{"formula": "ScHf3N2S2", "sg": "P3m1", "xc": "DFT (PBEsol)", "D(E) averaged from about 0.2 eV below to about 0.2 eV above EF [states/eV per atom]": 0.363, "Voigt–Reuss–Hill shear modulus [GPa]": 111.4, "Young's modulus E in the Hill approximation [GPa]": 278.6, "elastic stiffness constant C11 [GPa]": 303.8, "elastic stiffness constant C12 [GPa]": 111.8, "elastic stiffness constant C13 [GPa]": 131.6}
{"formula": "ordered Ge₀.₅Si₂.₅C", "sg": "Pmm2, orthorhombic", "xc": "DFT (r2SCAN)", "remark": "doubtful: the average over energy may be far from the value at the Fermi level itself, and can even change the other way", "D(E) averaged from about 0.2 eV below to about 0.2 eV above EF [states/eV per atom]": 0.046}
{"formula": "CrPt₅", "sg": "P-62m, hexagonal", "xc": "TM", "remark": "not the ground state", "D(E) averaged from about 0.2 eV below to about 0.2 eV above EF [states/eV per atom]": 1.335, "spin polarization near EF [%]": 50.44, "largest atomic spin magnetic moment [μB]": 2.708}
{"formula": "Mg₂Cu₃S₄Te", "sg": "R3m, rhombohedral", "case": "under uniaxial strain of +3% in the [0001] direction, other dimensions fixed", "xc": "DFT (r2SCAN)", "D(E) averaged from about 0.2 eV below to about 0.2 eV above EF [states/eV per atom]": 0.643, "strain energy per atom [meV atom⁻¹]": 6.320, "tension-positive uniaxial stress [GPa]": 3.162}
{"formula": "ScPd2Cu", "sg": "I4/mmm", "xc": "HISS+SOC", "D(E) averaged from about 0.2 eV below to about 0.2 eV above EF [states/eV per atom]": 0.242, "mean Fermi speed [10⁵ m/s]": 8.693}
{"formula": "CaPt₃Ga₄", "sg": "P4/mmm, tetragonal", "case": "in the unit cell of SrPt₃Ga₄", "xc": "DFT (LDA)", "D(E) averaged from about 0.2 eV below to about 0.2 eV above EF [states/eV per atom]": 0.428}
{"formula": "V3Mo5", "sg": "P4/mmm", "case": "-1.5% biaxial strain in the (001) plane, other dimensions held", "xc": "DFT (r2SCAN)", "D(E) averaged from about 0.2 eV below to about 0.2 eV above EF [states/eV per atom]": 0.528, "strain energy per atom [meV atom⁻¹]": 12.13, "average in-plane normal stress (+ tensile, − compressive) [GPa]": -9.380}
{"formula": "TiCu3", "sg": "Pmmn", "case": "-1.5% uniaxial strain along [100]", "xc": "DFT (LDA)", "D(E) averaged from about 0.2 eV below to about 0.2 eV above EF [states/eV per atom]": 0.649, "strain energy per atom [meV atom⁻¹]": 2.173, "tension-positive uniaxial stress [GPa]": -3.901}
{"formula": "TiPtHg", "sg": "P4/nmm, tetragonal", "case": "strained +3.6% in shear between [100] and [001]", "xc": "r²SCAN+SOC", "D(E) averaged from about 0.2 eV below to about 0.2 eV above EF [states/eV per atom]": 0.764, "strain energy per atom [meV atom⁻¹]": 2.310, "shearing stress (τ) [GPa]": 1.249}
{"formula": "strontium monosilicide (SrSi)", "sg": "Pnma, orthorhombic", "xc": "PBEsol+SOC", "D(E) averaged from about 0.2 eV below to about 0.2 eV above EF [states/eV per atom]": 0.328}
{"formula": "Mg₂YZn₃", "sg": "P4/mmm, tetragonal", "xc": "DFT (PBEsol)", "remark": "doubtful", "D(E) averaged from about 0.2 eV below to about 0.2 eV above EF [states/eV per atom]": 0.486}
{"formula": "TiPt₂S₂Se₄", "sg": "P3m1, trigonal", "xc": "r²SCAN+D3(BJ)", "D(E) averaged from about 0.2 eV below to about 0.2 eV above EF [states/eV per atom]": 0.211}